DFT results

Compound  Symmetry  System  lab value  Theory  Remark  Electron effective mass [electron masses]
BeCd4S5  I-4  +2.25% biaxial strain in the (001) plane  -  GLLB-SC  -  0.20
ZrTeFI  R3m, rhombohedral  -  -  HISS  -  0.96
AlBN2  Aem2, orthorhombic  -  -  DFT-LDA  -  0.53
In4PAs3  Amm2, orthorhombic  -  -  rSCAN  doubtful: the gap is so narrow that the bands may be inverted  0.02
MnCsBr3  P63/mmc, hexagonal  -  -  DFT (PBEsol)  not the ground state  1.34
Zn2TlKP2  P-3m1, trigonal  -  -  optB88-vdW  -  0.35
AlGa2In4P7  R3m, rhombohedral  -0.5% axial strain in the [1-100] direction  -  r2SCAN meta-GGA  -  0.13
HgAlInSe2Te2  C2  -  -  r2SCAN meta-GGA  -  0.16
Nb2GeO6  C2/c  -  -  DFT (PBEsol)  -  1.37
AlTlCs2Cl6  Fm-3m, cubic  ε_biax = +1.5% in the (111) plane  -  r2SCAN meta-GGA  doubtful  0.46
BaSe2Mo2O11  Cmc21, orthorhombic  ε_biax = +1.5% in the (010) plane  -  r2SCAN meta-GGA  -  2.23
SiO2  Ama2, orthorhombic  -  SiO2 (amorphous): electron mass = 0.5 m_e (film, tunnelling effective mass, thermally grown thin oxide, Fowler-Nordheim tunnelling)  mBJ  -  0.66
C2Cl2FNS  P212121, orthorhombic  ε_biax = +3.6% in the (001) plane  -  HSE06+D3  -  2.97
CdCr2GeO6  R3  -  -  PBEsol+U  -  1.42
MoWS3Se  -  sheet, in-plane uniaxial ε = +2%, ⊥ shortest lattice translation, other dimensions kept constant  -  WC  -  0.36
Cd4Mg4S7Se  P3m1, trigonal  in the Mg4Zn4S7Se lattice  -  HSE06 hybrid DFT  -  0.23